Compound	System	Theory	Remark	Shortest non-bonded adsorbate H to surface Cl distance [Å]
W(NtBu)2(NMe2)2 adsorbed on Si(100)-(2×1), with one Cl on each dimer atom	coverage 0.42 per nm², intact	r2SCAN+rVV10	the gap nearly closes, so it's sensitive to the cell and method	2.88